DFT results

crystal; space group; method; result; experiment
KCuO2 (potassium cuprate(III)); Cmcm, No. 63; r²SCAN+rVV10; bulk modulus 43 GPa; -
In7 Li1 Te8 Zn1; R3m, No. 160; r²SCAN+rVV10; net magnetic moment 0.00 μB per atom; -
CsPd2GeAs; P21/m; r2SCAN; "density 6.09 g/cm³; energy above competing phases 63 meV/atom; cohesive energy 3.63 eV/atom; states at Fermi level 0.31 per eV per atom"; -
β-silver aluminium oxide; -; HSE06; theoretical band gap 2.39 eV; band gap 2.95 eV (orthorhombic β)